Calculated properties

LuLaF₆ (space group P2/m, no. 10), lattice parameters set to YLuF₆ values / DFT (PBEsol) / average La-site bond length (8 nearest neighbors): 2.328 Å
lanthanum tantalate (LaTaO₄) (space group P2/c, no. 13) / DFT (PBE) / average La-site bond length (8 nearest neighbors): 2.527 Å